- film of ruthenium disulfide (100) [Pa-3] on indium sulfide (001) [I4$_1$/amd]: r2SCAN+rVV10 with HSE06 band edges valence band lineup (RuS$_2$ measured from In$_2$S$_3$) 0.688 eV, conduction band lineup (RuS$_2$ measured from In$_2$S$_3$) 0.506 eV
- Pm-3m K3OI(100) on Pm-3m Rb3AuO(100): r2SCAN+rVV10 with HSE06 band edges valence band lineup (K$_3$OI measured from Rb$_3$AuO) 0.0505 eV, conduction band lineup (K$_3$OI measured from Rb$_3$AuO) 1.43 eV
- film of tantalum(V) nitride (110) [Cmcm] on zinc oxide (11-20) [P6$_3$mc]: r2SCAN+rVV10 with HSE06 band edges valence band lineup (Ta$_3$N$_5$ measured from ZnO) 1.18 eV, conduction band lineup (Ta$_3$N$_5$ measured from ZnO) 0.889 eV
- film of copper niobium selenide (110) [P-43m] on copper indium sulfide (110) [I-42d]: r2SCAN+rVV10 with HSE06 band edges valence band lineup (Cu$_3$NbSe$_4$ measured from CuInS$_2$) 0.242 eV, conduction band lineup (Cu$_3$NbSe$_4$ measured from CuInS$_2$) 1.20 eV
- film of beryllium oxide (10-10) [P6$_3$mc] on aluminum nitride (10-10) [P6$_3$mc]: r2SCAN+rVV10 with HSE06 band edges valence band lineup (BeO measured from AlN) -1.86 eV, conduction band lineup (BeO measured from AlN) 2.09 eV
- film of calcium monophosphide (10-10) [P-62m] on calcium sulfide (100) [Fm-3m]: r2SCAN+rVV10 with HSE06 band edges valence band lineup (CaP measured from CaS) 2.12 eV, conduction band lineup (CaP measured from CaS) -0.247 eV
- film of barium iodide (001) [Pnma] on alumina(01-12) [R-3c], coincidence cell 2: r2SCAN+rVV10 with HSE06 band edges valence band lineup (BaI$_2$ measured from Al$_2$O$_3$) 1.96 eV, conduction band lineup (BaI$_2$ measured from Al$_2$O$_3$) -2.34 eV
- film of lithium telluride (111) [Fm-3m] on gallium arsenide (111)B [F-43m]: r2SCAN+rVV10 with HSE06 band edges valence band lineup (Li$_2$Te measured from GaAs) -0.631 eV, conduction band lineup (Li$_2$Te measured from GaAs) 0.982 eV